PBEsol predicts that the neutral point defect V_Sb in sodium antimonide [Cmcm] (32-atom supercell at -1.2% (11-20) epitaxial strain) (remark: doubtful: the moment doesn't fit the electron count, so bands are partly filled on this k-mesh) has a net spin moment of the cell of 0.747 μB and a largest spin moment on one atom of 0.011 μB.
PBEsol predicts that the point defect Fe_Ti in cubic STO [Pm-3m] (1 in every 8 substituted) (remark: doubtful: the run may have ended in a false, metastable or unconverged electronic or spin state) has a net spin moment of the cell of 2.001 μB and a largest spin moment on one atom of 1.678 μB.
r2SCAN gives the point defect Zn_Ga in ordered Sc0.25Ga0.25Al0.5N [Pm] (1 in every 4 substituted) a net spin moment of the cell of 1 μB and a largest spin moment on one atom of 0.180 μB.
PBE gives a neutral P vacancy in Ga2PAs [P-4m2] (32-atom cell) (remark: doubtful) a net spin moment of the cell of 0.334 μB and a largest spin moment on one atom of 0.041 μB.
PBE gives Sb substituting for Si (site 2 of 2) in GeSi2N4 [Cc] (1 in 8) (remark: doubtful) a net spin moment of the cell of 0.938 μB.
PBE predicts that the neutral point defect V_Si in GeO6Si2 [C2] (36 atoms per supercell) has a net spin moment of the cell of 4 μB and a largest spin moment on one atom of 0.808 μB.
r2SCAN gives the point defect Sn_Nb in NbVO5 (niobium vanadium oxide) [Cm] (1 in every 4 substituted) (remark: doubtful) a net spin moment of the cell of 0.335 μB and a largest spin moment on one atom of 0.058 μB.
optB88-vdW gives a neutral Y vacancy in M'-YTaO4 [P2/c] (24-atom cell) a net spin moment of the cell of 3 μB and a largest spin moment on one atom of 0.441 μB.
r²SCAN+D3(BJ) gives Cl substituting for O in KBe2BO3F2 [R32] (1 in 12) a net spin moment of the cell of 1 μB and a largest spin moment on one atom of 0.122 μB.
WC gives the point defect Sb_Se in bismuth oxyselenide [I4/mmm] (1 in every 5 substituted) (remark: doubtful) a net spin moment of the cell of 0.921 μB and a largest spin moment on one atom of 0.328 μB.
LDA predicts that the point defect As_O in hafnia [P-3m1] (1 in every 18 substituted) (remark: doubtful: the moment doesn't fit the electron count, so bands are partly filled on this k-mesh) has a net spin moment of the cell of 0.518 μB and a largest spin moment on one atom of 0.289 μB.
r2SCAN predicts that the point defect Hg_Ga in Ga2MoO6 (gallium molybdenum oxide) [P42/mnm] (1 in every 8 substituted) (remark: doubtful) has a net spin moment of the cell of 0.499 μB and a largest spin moment on one atom of 0.068 μB.